Calculated properties

Formula; Space group; System; Method; Remark; Result
SrAuCd; Pnma; r2SCAN structure, axes b < a < c; LAK; -; "ballistic conductance per unit area across the (001) plane 0.351 ×10¹⁵ S/m²; ballistic conductance per unit area across the (100) plane 0.343 ×10¹⁵ S/m²; ballistic conductance per unit area across the (010) plane 0.433 ×10¹⁵ S/m²; ballistic conductance per unit area across the (110) plane 0.446 ×10¹⁵ S/m²; ballistic conductance per unit area across the (101) plane 0.348 ×10¹⁵ S/m²; ballistic conductance per unit area across the (011) plane 0.433 ×10¹⁵ S/m²"
Y-doped m-ZrO2 (P21/c), 6.25 cat% Y, with 1.56% compensating O vacancies; -; clamped to the polar phase's (001) plane at -1% biaxial strain, in its own lowest orientation, one quasi-random Zr30Y2O63 cell; GGA-PBEsol; not checked against measurements; film energy relative to the polar orthorhombic phase (Pca2_1) film -30.3 meV per formula unit